Simulation summary

| Crystal | System | Functional | Remark | Peak cross-section of the O K-edge absorption (1st of 3 peaks) [Mb] | Peak cross-section of the O K-edge absorption (2nd of 3 peaks) [Mb] | Peak cross-section of the O K-edge absorption (3rd of 3 peaks) [Mb] |
|---|---|---|---|---|---|---|
| amorphous InGaZnO4 (cooled at 3 K/ps) | O atom (of a hydroxyl; neighbours Zn at 2.10 Å (which has 4 O), In at 2.17 Å (5 O), In at 2.65 Å (6 O); H at 0.974 Å; 0.97 Å from the defect) at interstitial H (charge +1; as a hydroxyl; nearest metals Ga at 2.4 Å, Zn at 2.5 Å, In at 2.6 Å, In at 3.1 Å and Zn at 3.1 Å), 1 eV broadening, energy scale calibrated to ZnO's measured peak | r2SCAN with half a core hole | not checked against measurements; a learned potential made the glass | 1.05 | 1.26 | 0.50 |